DFT results

## low cristobalite (silicon(IV) oxide)
MACE-MPA-0 (machine-learned potential) results
energy relative to the C2221 phase: -0.76 meV per atom